Simulation summary

With r2SCAN, we obtain for Na3S8Tm3Zr [No. 166] a shortest Zr–S distance of 2.59 Å, a shortest Tm–S distance of 2.69 Å and a shortest Na–S distance of 2.89 Å.